crystal & space group & system & method & remark & equilibrium activation energy of diffusion by Hf vacancies, from its most stable site (Hf-rich) [eV] & equilibrium activation energy of diffusion by Hf vacancies, from its most stable site (C-rich) [eV] \\
\hline
hafnium monocarbide & #225 & solute W atoms, chemical-potential range limited by precipitation of the pure elements or by vacancies forming spontaneously, without other compounds as competing phases & r2SCAN & this method missed its lab check; this route is in doubt & 13.69 & 12.25 \\